DFT results

With DFT-PBEsol, we obtain for the (11-20) surface of AlCdSbS (R3m) (6.4 Å film) a conduction band minimum below the vacuum level of 4.29 eV.